compound, space group, system, observed, theory, result
ZnGa2S4, -, sheet, -, PBEsol, ionization potential 5.22 eV
cubic Li3Bi, "Fm-3m, No. 225", "cadmium incorporated on the lithium sublattice (next to 4 Bi and 4 Li), sublattice concentration 1/24", -, r2SCAN, substitution energy 1.68 eV
CuGaSSe (010) surface, "Cc, No. 9", film 7.8 angstroms in thickness, -, LDA, ionization potential 5.39 eV
HfO2, "Pca2_1, No. 29", "niobium incorporated on the hafnium sublattice, Nb doping level: 25%", "undoped HfO2 (monoclinic, P21/c): band gap 5.7 eV", BLYP, theoretical widest gap near the Fermi level 3.103 eV; theoretical gap between filled and empty levels 0.000 eV
Ge3Si2C3 (11-20) surface, "P3m1, No. 156", film 4.9 angstroms in thickness, -, PBE, mean distance to the nearest neighbour 1.904 Å; distance between the film's outermost nuclei 4.783 Å; shortest distance between two atoms 1.373 Å
LiHg2Bi, "Fm-3m, No. 225", "neutral lithium vacancy, 32-atom host supercell", -, PBEsol, density of states within about 0.4 eV of the Fermi level 0.341 states/eV per atom
InGaPAs, "P3m1, No. 156", -, -, r2SCAN+rVV10, theoretical widest gap near the Fermi level 0.243 eV; theoretical gap between filled and empty levels 0.243 eV
Ta2WMo2, "Cm, No. 8", -, -, PBE, shortest distance between two atoms 2.708 Å